{"formula": "amorphous SiO2 with 4.1 OH per nm²", "case": "(benzene)(1,3-cyclohexadiene)ruthenium adsorbed on a full inhibitor layer of acetic acid (bound by AcOH + OH* → C2H3O2* + H2O; 3.4 per nm²), 1.45 nm² cell", "xc": "transition-state theory on optB88-vdW//r²SCAN+rVV10", "remark": "not checked against measurements; one patch of a glass that a learned potential made; the slab has a lower form; with estimated vibrations", "Ea(molecular desorption, 250 °C) in the Arrhenius rate law [eV]": 0.85, "150 °C rate constant for desorption as the intact molecule, as log10(k/s⁻¹)": 7.8, "250 °C rate constant for desorption as the intact molecule, as log10(k/s⁻¹)": 9.7, "350 °C rate constant for desorption as the intact molecule, as log10(k/s⁻¹)": 11.0}
{"formula": "hydroxylated m-HfO2(-111) (2.3 terminal OH and 2.3 μ-OH per nm²)", "case": "band of the skeletal bend at Mo bonded to five C and O (mixed with the skeletal bend at O bonded to C and Hf; the highest in wavenumber of 3 such; one mode per cell) at the reacting site after the step Mo(CO)6 → Mo(CO)5* + CO, 1.3 nm² surface cell", "xc": "DFT (PBEsol)", "remark": "such values missed their lab check in r2SCAN+rVV10; the product may have lower forms", "harmonic frequency [cm^-1]": 640}
{"formula": "CC(O)CC(C)O/Mo(321)", "xc": "r²SCAN+rVV10//rev-vdW-DF2", "remark": "the same calculation in rev-vdW-DF2 missed its lab check", "formation energy relative to CH4(g), H2O(g) and H2(g) [eV]": 4.99}
{"formula": "amorphous Al2O3 with 7.2 OH per nm²", "case": "reaction O-[C4H12NSi]* + MoOCl4 → O-MoOCl3* + [C4H12NSi]Cl at a full inhibitor layer of bis(dimethylamino)dimethylsilane (bound by SiMe2(NMe2)2 + H* → SiC4H12N* + C2H7N; 1.8 per nm²), less one molecule per cell,, 1.11 nm² cell, gas at 10 Pa", "xc": "transition-state theory on optB88-vdW//r²SCAN+rVV10", "remark": "not checked against measurements; an unconfirmed saddle; one patch of a glass that a learned potential made; other bonds change too; the slab has a lower form; with estimated vibrations", "log10 of the net rate per site in s⁻¹ at 250 °C, ignoring competing reactions": 4.1, "log10 of the net rate per site in s⁻¹ at 400 °C, ignoring competing reactions": 3.7, "log10 of the net rate per site in s⁻¹ at 550 °C, ignoring competing reactions": 3.0}